{"compound": "KNaSeO3", "space_group": "P-3m1", "method": "DFT-r2SCAN", "VB1–VB2 splitting [eV]": 0.04}
{"compound": "ScFeAl", "space_group": "No. 74", "method": "DFT-r2SCAN", "computed electronic band gap [eV]": 0.00}
{"compound": "C34H24F6MnN4O8", "space_group": "P-1", "method": "r2SCAN+rVV10", "magnetic polarization J [T]": 0.079}
{"compound": "MnNiRh2", "space_group": "I-4m2", "method": "DFT-r2SCAN", "PDOS(EF) of manganese 3d orbitals per eV per atom of Mn": 0.39, "PDOS(EF) of nickel 3d orbitals per eV per atom of Ni": 0.99, "PDOS(EF) of rhodium 4d orbitals per eV per atom of Rh": 1.08}
{"compound": "Rb3NaAg2Sb2", "space_group": "No. 6", "method": "r2SCAN + spin-orbit coupling", "valence-band spin splitting [meV]": 14, "valence-band spin-splitting coefficient α [eV Å]": 0.18, "magnitude of the conduction-band spin splitting [meV]": 0.00, "k-linear conduction-band spin-splitting coefficient [eV Å]": 0.25}
{"compound": "TiRh3Ga2", "space_group": "No. 65", "method": "DFT-r2SCAN", "dNN(Rh–Ga) [Å]": 2.59, "dNN(Ti–Rh) [Å]": 2.60}
{"compound": "Na2In2TeS3", "space_group": "C2", "method": "r2SCAN+rVV10 shifted to the HSE06 gap", "computed E_onset − Eg [eV]": 0.09, "direct absorption edge (α = 10 μm⁻¹) [eV]": 3.67, "direct-transition absorption coefficient α(589 nm) [per μm]": 0.00, "ideal solar conversion efficiency of a 0.5 micron thick PV cell without phonon-assisted absorption [%]": 6.5}
{"compound": "WMo4Cr", "space_group": "No. 123", "method": "DFT-r2SCAN", "unscreened free-carrier plasma energy ħω_p [eV]": 6.43, "unscreened plasma energy (minimum over polarisation directions) [eV]": 6.31, "energy of the lowest plasmon mode [eV]": 11.11, "percentage of solar radiation absorbed by an opaque slab [%]": 35, "visible light transmission (VLT) through a 10 nm film [%]": 14, "width of the photon-energy range with hyperbolic dispersion [eV]": 0.00}
{"compound": "RbC2O2", "space_group": "No. 12", "method": "DFT-r2SCAN", "density of states effective mass for electrons [mₑ]": 6.2, "CB effective density of states at 300 K [per cm³]": 3.8e+20, "energy difference between the first and second conduction bands [eV]": 0.01, "mh [mₑ]": 4.7, "valence-band density-of-states effective mass [mₑ]": 11, "valence-band effective DOS at 300 K [per cm³]": 8.6e+20}
{"compound": "Tl3Cr2USe6", "space_group": "C2/m", "method": "r2SCAN+rVV10", "density of states at the Fermi level [per eV per atom]": 0.33}
{"compound": "Y3Au2Ga9", "space_group": "No. 71", "method": "DFT-r2SCAN", "optical absorption per unit volume of a small spherical particle in water between 400 and 700 nm [μm²/μm³]": 11, "optical absorption per unit volume of a small spherical particle in water between 700 and 1350 nm [μm²/μm³]": 4.2}
{"compound": "TiRhZn", "space_group": "No. 164", "method": "DFT-r2SCAN", "mean atomic volume [Å³ per atom]": 14.4}
{"compound": "Cr2RhPt", "space_group": "I-4m2", "method": "DFT-r2SCAN", "interband ε2 at 3 eV": 18, "interband ε2 at 5 eV": 7.6}
{"compound": "Ni2RuInB", "space_group": "P4/mmm", "method": "DFT-r2SCAN", "remark": "metallic, and in good metals electrons carry most of the heat", "B/G": 2.13, "speed of longitudinal sound waves [km/s]": 5.95, "vt [km/s]": 3.19, "mean sound speed [km/s]": 3.57, "T_Debye [K]": 459, "glass limit of κ_lat [W m-1 K-1]": 1.3}
{"compound": "Fe6Ga", "space_group": "No. 166", "method": "DFT-r2SCAN", "magnetic moment per atom [μ_B/atom]": 2.17}
{"compound": "Zr3RhIr2", "space_group": "No. 71", "method": "DFT-r2SCAN", "electronic density of states N(EF) with SO coupling [per eV per atom]": 0.45, "E_coh with spin-orbit coupling [eV/atom]": 6.76}